Calculations on UHf2S6 (space group C2/m) with HSE06 yield a theoretical bandgap energy of 1.67 eV.
With HSE06, we obtain for RaFeRuO₆ (space group P312) a theoretical bandgap energy of 1.50 eV.